First-principles data

crystal	symmetry	case	method	result
Sc4Ni2IrCu	R-3m	(0001) surface, ending in half a plane of Cu over Sc	r2SCAN	out-of-plane displacement of outer copper atoms (positive away from the slab centre) -0.34 Å
KAsOF4	P21/c	(100) surface, ending in K over F	r2SCAN	out-of-plane displacement of outer potassium atoms (positive away from the slab centre) -0.50 Å